Simulation summary

With PBEsol ΔSCF on r²SCAN geometries, we obtain for N on O's site next to interstitial H in alpha-Al2O3 (R-3c) (charge 0, atom: O with 4 Al at 1.84 to 2.02 Å, 2.7 Å from the defect) (remark: such values missed their lab check) an O 1s BE shift vs. pristine crystal of -0.13 eV.

With HSE06 ΔSCF on r²SCAN geometries, we obtain for an O atom (neighbours In at 2.09 Å (which has 5 O), In at 2.12 Å (5 O), In at 2.12 Å (5 O); 2.35 Å from the defect) at an O vacancy (charge 0; the missing O was bonded to 3 In and 1 Ga; nearest metals In at 1.7 Å, Ga at 1.7 Å, In at 2.6 Å, In at 2.8 Å and In at 3.5 Å) in non-crystalline In–Ga–Zn oxide with [In]:[Ga]:[Zn] = 3:1:1 (remark: not checked against measurements; a learned potential made the glass) an O 1s core-level binding energy shift relative to the O average in the defect-free film of -0.20 eV.

With r²SCAN ΔSCF, we obtain for an O atom (neighbours In at 2.16 Å (which has 6 O), In at 2.16 Å (6 O), In at 2.22 Å (5 O), In at 2.32 Å (4 O); 3.7 Å from the defect) at an O vacancy (charge 0; the missing O was bonded to 4 In; nearest metals In at 1.7 Å, In at 2.1 Å, In at 2.5 Å, In at 2.6 Å and Ga at 3.8 Å) in amorphous indium gallium oxide with an atomic In:Ga ratio of 1:1 (remark: not checked against measurements; a learned potential made the glass; includes a lasting rearrangement of the glass) an O 1s core-level binding energy shift relative to the O average in the defect-free film of -0.25 eV.

With HSE06 ΔSCF on r²SCAN geometries, we obtain for an O atom (of a hydroxyl; neighbours Zn at 2.04 Å (which has 5 O), Ga at 2.06 Å (5 O), Zn at 2.15 Å (6 O); H at 0.972 Å; 0.97 Å from the defect) at interstitial H (charge -1; as a hydroxyl; nearest metals Zn at 2.5 Å, Zn at 2.6 Å, Ga at 2.7 Å, Zn at 2.8 Å and Ga at 3.2 Å) in amorphous InGaZnO4 (cooled at 3 K/ps) (remark: a learned potential made the glass; metals trap two of the electrons, and in HSE06 such forms are almost never as stable as charge +1; includes a lasting rearrangement of the glass; without the cell's charged background, about 0.2 eV higher per unit of positive charge) an O 1s core-level binding energy shift relative to the O average in the defect-free film of 1.22 eV.

With HSE06 ΔSCF on r²SCAN geometries, we obtain for a pair made of a Mg monovacancy and an O monovacancy in MgO (charge 0, atom: O with 5 Mg at 1.98 to 2.04 Å, 2.2 Å from the defect) (remark: such values missed their lab check) an O 1s BE shift vs. pristine crystal of -0.86 eV.

Calculations on an O atom (in ClMoO2; bonded to Mo) of reacted MoO2Cl2 (split into ClMoO2 (on O and Y) and Cl (on Y)) on bare (111) surface of cubic bixbyite Y₂O₃ (θ = 0.52 nm⁻²) with r²SCAN ΔSCF on r²SCAN+rVV10 geometries (remark: not checked against measurements; other products may be lower) yield an O 1s core-electron binding energy shift (ΔCEBE) relative to O bound to Mo in an isolated MoO₂Cl₂ molecule of -2.88 eV, an O 1s binding-energy shift excluding final-state relaxation, relative to O bound to Mo in gaseous MoO₂Cl₂ of -1.49 eV and a screening contribution to the O 1s binding energy shift with respect to O bound to Mo in gaseous MoO₂Cl₂ of -1.39 eV.

With PBEsol ΔSCF on r²SCAN geometries, we obtain for an Au interstitial defect in alpha-quartz SiO₂ (charge +1, atom: O with 2 Si at 1.68 to 1.69 Å and 1 Au at 2.07 Å, 2.1 Å from the defect) (remark: such values missed their lab check) an O 1s BE shift vs. pristine crystal of 1.87 eV.

With r²SCAN ΔSCF on r²SCAN+rVV10 geometries, we obtain for an O atom (bonded to Mo, and to 2 Mo of the surface) of intact adsorbed MoO2Cl2 on Mo(110) with one threefold-site O atom per two top-layer Mo atoms (2×1 periodicity) (θ = 0.89 nm⁻²) (remark: not checked against measurements; partly dissociated, with a bond stretched by over 18%) an O 1s BE shift (after adding the work function of the surface without adsorbates, reference: O attached to Mo in MoO₂Cl₂ vapor) of -2.62 eV, an initial-state contribution to the O 1s core-level shift relative to O bonded to Mo in gas-phase MoO₂Cl₂, with the work function of the adsorbate-free surface added of 0.30 eV and a final-state contribution to the O 1s core-level shift relative to O bonded to Mo in gas-phase MoO₂Cl₂, with the work function of the adsorbate-free surface added of -2.92 eV.

Calculations on an O atom (bonded to C, and to Ru of the surface) of intact adsorbed benzaldehyde on (0001) face of ruthenium with 25% of its hcp hollows filled by oxygen in a 2×2 superstructure (θ = 0.99 nm⁻²) with PBEsol ΔSCF on r²SCAN+rVV10 geometries (remark: not checked against measurements; a bond of the surface opens) yield a core-level O 1s binding-energy shift (relative to O bonded to C in gaseous benzaldehyde, after adding the adsorbate-free surface's work function) of -1.67 eV.

With r²SCAN ΔSCF, we obtain for an O atom (of a hydroxyl; neighbours Zn at 1.95 Å (which has 4 O), In at 2.21 Å (6 O), In at 2.21 Å (5 O); H at 1.060 Å; 1.06 Å from the defect) at interstitial H (charge -1; as a hydroxyl; nearest metals Zn at 2.2 Å, In at 2.4 Å, Zn at 2.5 Å, In at 2.6 Å and Zn at 2.6 Å) in amorphous indium zinc oxide with an atomic In:Zn ratio of 1:3 (remark: a learned potential made the glass; it may ionize in a larger cell; metals trap two of the electrons, and in HSE06 such forms are almost never as stable as charge +1; includes a lasting rearrangement of the glass; without the cell's charged background, about 0.2 eV higher per unit of positive charge) an O 1s core-level binding energy shift relative to the O average in the defect-free film of 0.55 eV.

Calculations on an O atom (neighbours Ga at 1.82 Å (which has 4 O), Ga at 1.87 Å (4 O), Zn at 2.01 Å (4 O); 2.41 Å from the defect) at interstitial H (charge -1; as H on metal; nearest metals Ga at 1.7 Å, Zn at 1.8 Å, Ga at 2.2 Å, Ga at 2.6 Å and In at 3.5 Å) in non-crystalline In–Ga–Zn oxide with [In]:[Ga]:[Zn] = 1:3:6 with r²SCAN ΔSCF (remark: not checked against measurements; a learned potential made the glass; usually not the lowest form at this charge; without the cell's charged background, about 0.2 eV higher per unit of positive charge) yield an O 1s core-level binding energy shift relative to the O average in the defect-free film of 0.13 eV.

Calculations on an O atom (neighbours Ga at 1.95 Å (which has 4 O), In at 2.22 Å (5 O), In at 2.25 Å (6 O), In at 2.47 Å (5 O); 3.87 Å from the defect) at interstitial H (charge -1; as H on metal; nearest metals Ga at 1.5 Å, Ga at 1.9 Å, Ga at 3.1 Å, Ga at 3.6 Å and In at 3.8 Å) in non-crystalline In–Ga–Zn oxide with [In]:[Ga]:[Zn] = 2:3:1 with r²SCAN ΔSCF (remark: not checked against measurements; a learned potential made the glass; usually not the lowest form at this charge; includes a lasting rearrangement of the glass; without the cell's charged background, about 0.2 eV higher per unit of positive charge) yield an O 1s core-level binding energy shift relative to the O average in the defect-free film of -0.28 eV.

Calculations on an O atom (neighbours In at 2.09 Å (which has 5 O), In at 2.10 Å (6 O), In at 2.10 Å (3 O); 3.03 Å from the defect) at interstitial H (charge -1; as H on metal; nearest metals In at 1.7 Å, In at 3.1 Å, In at 3.2 Å, Ga at 3.4 Å and Ga at 3.5 Å) in non-crystalline In–Ga–Zn oxide with [In]:[Ga]:[Zn] = 2:2:1 with LAK ΔSCF on r²SCAN geometries (remark: not checked against measurements; a learned potential made the glass; usually not the lowest form at this charge; includes a lasting rearrangement of the glass; without the cell's charged background, about 0.2 eV higher per unit of positive charge) yield an O 1s core-level binding energy shift relative to the O average in the defect-free film of -1.00 eV.

With LAK ΔSCF on r²SCAN geometries, we obtain for an O atom (of a hydroxyl; neighbours Zn at 1.97 Å (which has 4 O), In at 2.15 Å (5 O), Zn at 2.24 Å (4 O); H at 1.005 Å; 1.0 Å from the defect) at interstitial H (charge +1; as a hydroxyl; nearest metals Zn at 2.4 Å, In at 2.5 Å, Zn at 2.6 Å, In at 2.7 Å and Ga at 3.0 Å) in non-crystalline In–Ga–Zn oxide with [In]:[Ga]:[Zn] = 4:2:3 (remark: a learned potential made the glass; without the cell's charged background, about 0.2 eV higher per unit of positive charge) an O 1s core-level binding energy shift relative to the O average in the defect-free film of 1.63 eV.

Calculations on an O atom (bonded to 3 Zr at 2.05 to 2.17 Å; 2.3 Å from the defect's centre; 0.8 Å into the amorphous ZrO2 from the interface) at interstitial H (charge -1; 0.1 Å into the amorphous Al2O3 from the interface) in a stack of amorphous Al₂O₃ capped with amorphous ZrO₂ with PBEsol ΔSCF on HSE06 geometries (remark: atoms' shifts narrowly missed their lab check; one small model of the interface) yield a ΔEB(O 1s) relative to the same atom in the defect-free system of -0.09 eV, a ΔEB^initial(O 1s) vs. the same atom without the defect of -0.14 eV and a final-state contribution to the O 1s core-level shift relative to the same atom without the defect of 0.05 eV.

Calculations on a Pd-for-Hf substitution in m-HfO₂ (charge 0, atom: O with 3 Hf at 2.06 to 2.11 Å, 2.8 Å from the defect) with r²SCAN ΔSCF (remark: such values missed their lab check) yield an O 1s BE shift referenced to the same crystallographic site in the pristine host of -0.72 eV, an O 1s core-level shift with respect to the site-averaged pristine bulk value of -0.48 eV, an O 1s initial-state CLS vs. the equivalent site in defect-free bulk of -0.72 eV and a final-state term of the O 1s CLS (referenced to the equivalent site in the defect-free bulk) of 0.00 eV.

Calculations on a Mg-for-Sn substitution in tetragonal rutile SnO₂ (charge -2, atom: O with 2 Sn at 1.99 to 2.01 Å and 1 Mg at 2.09 Å, 2.1 Å from the defect) with r²SCAN ΔSCF (remark: such values missed their lab check) yield an O 1s BE shift vs. pristine crystal of -1.51 eV, an initial-state O 1s binding-energy shift with respect to the pristine crystal of -1.65 eV and a screening contribution to the O 1s binding-energy shift with respect to the pristine crystal of 0.14 eV.

Calculations on a P-for-Si substitution in ZrSiO₄ (I4₁/amd, tetragonal) (charge +1, atom: O with 1 P at 1.54 Å and 2 Zr at 2.23 to 2.36 Å, 1.5 Å from the defect) with r²SCAN ΔSCF (remark: such values missed their lab check) yield an O 1s BE shift vs. pristine crystal of 1.37 eV, an initial-state O 1s binding-energy shift with respect to the pristine crystal of 1.18 eV and a screening contribution to the O 1s binding-energy shift with respect to the pristine crystal of 0.19 eV.

Calculations on an O atom (neighbours Zn at 1.99 Å (which has 3 O), Zn at 2.00 Å (4 O), Zn at 2.03 Å (4 O), In at 2.10 Å (5 O); 3.02 Å from the defect) at interstitial H (charge -1; as H on metal; nearest metals Zn at 1.7 Å, Zn at 1.7 Å, In at 2.8 Å, Ga at 3.0 Å and Zn at 3.4 Å) in non-crystalline In–Ga–Zn oxide with [In]:[Ga]:[Zn] = 1:1:4 with LAK ΔSCF on r²SCAN geometries (remark: not checked against measurements; a learned potential made the glass; usually not the lowest form at this charge; without the cell's charged background, about 0.2 eV higher per unit of positive charge) yield an O 1s core-level binding energy shift relative to the O average in the defect-free film of -0.05 eV.

With PBEsol ΔSCF on r²SCAN+rVV10 geometries, we obtain for an O atom (bonded to N) of intact adsorbed N2O on Ir(111), with a quarter layer of O in fcc hollows (2×2) (coverage 0.98 per nm²) (remark: not checked against measurements; at best metastable, as a reacted form is lower) an O 1s BE shift (after adding the work function of the surface without adsorbates, reference: O attached to N in N₂O vapor) of -2.71 eV.

Calculations on an O atom (bonded to 3 Si at 1.75 to 1.92 Å; 2.6 Å from the defect's centre; 1.6 Å into the Si from the interface) at interstitial H (charge +1; 0.4 Å into the amorphous SiO2 from the interface) in a stack of SiO2 on Si(001) under 1.5% biaxial tension with PBEsol ΔSCF on HSE06 geometries (remark: atoms' shifts narrowly missed their lab check; one small model of the interface; includes a wider rearrangement of the stack; a final state kept from drawing electrons into an empty level; includes this model's interface dipole) yield an O 1s binding energy shift relative to the average inside the defect-free amorphous SiO₂ of 0.25 eV, an O 1s ΔBE (initial-state part, ref. mean BE inside a-SiO₂ without the defect) of 2.15 eV and an O 1s final-state shift, referenced to the mean peak position in the interior of the pristine amorphous SiO₂ of -1.90 eV.

With PBEsol ΔSCF on HSE06 geometries, we obtain for an O atom (bonded to 3 Al at 1.78 to 1.85 Å; 2.5 Å from the defect's centre; 0.7 Å into the amorphous Al2O3 from the interface) at interstitial H (charge -1; 0.3 Å into the amorphous SiO2 from the interface) in a stack of amorphous SiO₂ capped with amorphous Al₂O₃ (remark: atoms' shifts narrowly missed their lab check; one small model of the interface; includes a wider rearrangement of the stack; atoms move off their sites) an O 1s binding energy shift relative to the average inside the defect-free amorphous Al₂O₃ of -0.68 eV, an O 1s ΔBE (initial-state part, ref. mean BE inside a-Al₂O₃ without the defect) of -0.73 eV and an O 1s final-state shift, referenced to the mean peak position in the interior of the pristine amorphous Al₂O₃ of 0.05 eV.

With PBEsol ΔSCF on r²SCAN+rVV10 geometries, we obtain for an O atom (bonded to Ru, and to 3 W of the surface; one of 3 alike) of intact adsorbed RuO4 on clean W(110) (θ = 0.88 nm⁻²) (remark: not checked against measurements; partly dissociated, with a bond stretched by over 18%; at best metastable, as a reacted form is lower) an O 1s BE shift (after adding the work function of the surface without adsorbates, reference: O attached to Ru in RuO₄ vapor) of -3.08 eV.

With r²SCAN ΔSCF, we obtain for an O atom (neighbours Zn at 1.98 Å (which has 4 O), In at 2.09 Å (5 O), In at 2.30 Å (6 O), In at 2.31 Å (5 O); 2.71 Å from the defect) at interstitial H (charge -1; as H on metal; nearest metals In at 1.8 Å, In at 2.6 Å, In at 2.7 Å, In at 3.0 Å and In at 3.1 Å) in amorphous In-Zn oxide (In:Zn = 5:1) (remark: not checked against measurements; a learned potential made the glass; usually not the lowest form at this charge; without the cell's charged background, about 0.2 eV higher per unit of positive charge) an O 1s core-level binding energy shift relative to the O average in the defect-free film of 0.11 eV.